r2SCAN meta-GGA run on MgTi2Ir2 in P4/mbm finished: permittivity at 633 nm (ε1) = 11, permittivity at 633 nm (ε2) = 23
r2SCAN meta-GGA run on BaNbTeO6 in P-31c finished: permittivity at 633 nm (ε1) = 3.4, permittivity at 633 nm (ε2) = 4.5
r2SCAN meta-GGA run on Sc6Ag5Bi in Immm finished: permittivity at 633 nm (ε1) = 0.97, permittivity at 633 nm (ε2) = 11
r2SCAN meta-GGA run on Sc4SnAsSe2 in P2/m finished: permittivity at 633 nm (ε1) = 4.4, permittivity at 633 nm (ε2) = 12
r2SCAN meta-GGA run on Zr2AuGa in P4/mmm finished: permittivity at 633 nm (ε1) = -3.9, permittivity at 633 nm (ε2) = 13
r2SCAN meta-GGA run on CsPb2F7 in Cmmm finished: permittivity at 633 nm (ε1) = 0.83, permittivity at 633 nm (ε2) = 0.17
r2SCAN meta-GGA run on Nb14MoIr in P4/mmm finished: permittivity at 633 nm (ε1) = -5.4, permittivity at 633 nm (ε2) = 27
r2SCAN meta-GGA run on SrAl2Ge2 in P-3m1 finished: permittivity at 633 nm (ε1) = 19, permittivity at 633 nm (ε2) = 9.6
r2SCAN meta-GGA run on IrPt4 in I4/m finished: permittivity at 633 nm (ε1) = -27, permittivity at 633 nm (ε2) = 26
r2SCAN meta-GGA run on Ca2Zn2Ga3 in C2/m finished: permittivity at 633 nm (ε1) = -5.3, permittivity at 633 nm (ε2) = 24
r2SCAN meta-GGA run on ordered Mg0.5Zn1.5Ag in C2/m finished: permittivity at 633 nm (ε1) = -21, permittivity at 633 nm (ε2) = 20
r2SCAN meta-GGA run on HfTa2Mo3 in P4/mmm finished: permittivity at 633 nm (ε1) = -3.7, permittivity at 633 nm (ε2) = 14
r2SCAN meta-GGA run on Sr5Ga2 in Ibam finished: permittivity at 633 nm (ε1) = -6.0, permittivity at 633 nm (ε2) = 17
r2SCAN meta-GGA run on FeIr4Ga3 in P4/mmm finished: permittivity at 633 nm (ε1) = 8.2, permittivity at 633 nm (ε2) = 19
r2SCAN meta-GGA run on Sr2PdAu2 in C2/m finished: permittivity at 633 nm (ε1) = -0.32, permittivity at 633 nm (ε2) = 10
r2SCAN meta-GGA run on LaNi4CuGa2 in R-3m finished: permittivity at 633 nm (ε1) = -8.6, permittivity at 633 nm (ε2) = 19